Simulation summary

Pt7Cu5 in C2/m, (010) surface, 8.1 Å film / DFT-r2SCAN / mean nearest-neighbor separation: 2.582 Å / vertical distance between the film's topmost and bottommost nuclei: 6.636 Å / closest atom–atom distance: 2.517 Å